Si(110) with an on-top H monolayer (one per top Si) plus an additional 0.8 HCl per nm², recoil ejection of H from the surface, T = 0 K, cell area A = 1.25 nm², E_recoil = 3.875 eV, outward and ⊥ surface, outermost H bound to 1 surface Si, single trajectory / r2SCAN molecular dynamics / elevation of H relative to its starting height at an elapsed time of 2.08 fs: 0.53 Å / elevation of H relative to its starting height at an elapsed time of 4.75 fs: 1.05 Å / elevation of H relative to its starting height at an elapsed time of 8.68 fs: 1.56 Å / elevation of H relative to its starting height at an elapsed time of 14.18 fs: 2.05 Å